Compound; Symmetry; Case; Theory; Remark; Result
V8CrMo3; No. 12; under biaxial strain of +0.5% in the (100) plane; PET-MAD-S 1.6 (machine-learned potential); -; V/N 13.9 Å^3/atom
HfTa2C; No. 65; -; DFT-LDA; -; "electronic DOS in a window of about ±0.2 eV centered on the Fermi energy 0.497 states/eV per atom; average Fermi velocity 4.110 10⁵ m/s"
LuAgO2; No. 194; -; r2SCAN-L; -; V/N 15.8 Å^3/atom
NaTbO2; No. 74; -; GGA-PBEsol; -; net magnetic moment μ 1.50 Bohr magnetons per atom
ordered GeS0.375Se0.5Te0.125; No. 123; -; DFT-LDA; -; V/N 21.3 Å^3/atom
Sr2ScAuO6; No. 225; pressurized to 6 GPa; r²SCAN; doubtful; direction-averaged hole mass mh (harmonic mean) 2.202 mₑ
Hf2FeIr3; No. 65; -; r2SCAN+rVV10; -; "electronic DOS in a window of about ±0.2 eV centered on the Fermi energy 0.465 states/eV per atom; spin polarization P close to the Fermi level -41.33 %; highest spin magnetic moment among all atomic sites 2.933 Bohr magnetons"
Mn4CoAl5; No. 123; +1% biaxial (001) strain at constant perpendicular cell length; GGA-PBEsol; -; "electronic DOS in a window of about ±0.2 eV centered on the Fermi energy 0.480 states/eV per atom; spin polarization P close to the Fermi level -29.15 %; highest spin magnetic moment among all atomic sites 2.268 Bohr magnetons; strain energy per atom 2.643 meV atom⁻¹; average in-plane stress (σxx + σyy)/2 (tensile > 0) 3.475 GPa"
TiMoCo8Al2; No. 156; -; GGA-PBEsol; -; bulk modulus B0 227 GPa
BaAu2SiS3Se; No. 5; C2 site ordering, fraction of unlike pairs = 50%; DFT-LDA; doubtful: it includes the strain energy of another functional's geometry; E_f -0.85 eV per atom
Mg2VO3; No. 164; -; r²SCAN; doubtful: a missing or small moment may come from starting with too little spin, or none; V/N 9.0 Å^3/atom
ScRe5; C2/m; -; HSE; -; theoretical energy gap 0.00 eV